Calculations on Ge2 O8 Ti1 Zr1 (space group Immm) (at p = 10 GPa) with rev-vdW-DF2+U yield a cell volume per atom of 10.4 A^3/atom.
Calculations on Al2 Cu1 Ni1 Pt2 Ti2 (space group P-4m2) with HSE06 yield a cell volume per atom of 14.1 A^3/atom.